DFT-r2SCAN run on Hf2Zr2NbN5 (space group I4mm, No. 107), P_N defect (next to 4 Hf and 2 Zr), sublattice concentration 1/25 (remark: doubtful: two programs disagree under PBEsol) finished: substitution energy = 3.45 eV
DFT-r2SCAN run on K3RbGe2I8 (space group Amm2, No. 38) finished: mean electron effective mass = 0.15 electron masses
DFT-HSE06 run on CsTe2O6 (space group Fd-3m), neutral H interstitial, 36-atom cell, from the pure elements (remark: doubtful: it includes the strain energy of another functional's geometry) finished: formation energy = -0.38 eV
DFT-HSE06 run on In2MnZr2S6(010) surface (space group C2/m, No. 12), 10.9 Å slab (remark: not the ground state) finished: electron affinity = 4.13 eV